First-principles data

CuLuSe3Sr (space group Cmcm) by an optimally tuned hybrid (PBE-based) => optimally tuned short-range exact-exchange fraction 36.6 %, WF spread Ω for the orbital used to tune the hybrid 2.55 Å²
barium metatantalate (BaTa2O6) (space group P-31m) by an optimally tuned hybrid (PBE-based) => optimally tuned short-range exact-exchange fraction 25.4 %, WF spread Ω for the orbital used to tune the hybrid 1.16 Å²
Ag2HgSnTe3S (space group Cm) by an optimally tuned hybrid (PBE-based) => optimally tuned short-range exact-exchange fraction 28.7 %, WF spread Ω for the orbital used to tune the hybrid 3.57 Å²
Y2GaN3 (space group C2/c) by an optimally tuned hybrid (PBE-based) => optimally tuned short-range exact-exchange fraction 16.3 %, WF spread Ω for the orbital used to tune the hybrid 2.29 Å²
Cu2KSe4V (space group Ama2) by an optimally tuned hybrid (PBE-based) => optimally tuned short-range exact-exchange fraction 25.1 %, WF spread Ω for the orbital used to tune the hybrid 2.54 Å²
I-copper tungsten selenide by an optimally tuned hybrid (PBE-based) => optimally tuned short-range exact-exchange fraction 23.8 %, WF spread Ω for the orbital used to tune the hybrid 2.72 Å²
matlockite-type strontium chloride fluoride (space group P4/nmm) by an optimally tuned hybrid (PBE-based) => optimally tuned short-range exact-exchange fraction 46.5 %, WF spread Ω for the orbital used to tune the hybrid 1.54 Å²
ordered Zr0.75Ti0.25O2 (space group Fmm2) by an optimally tuned hybrid (PBE-based) => optimally tuned short-range exact-exchange fraction 24.2 %, WF spread Ω for the orbital used to tune the hybrid 1.09 Å²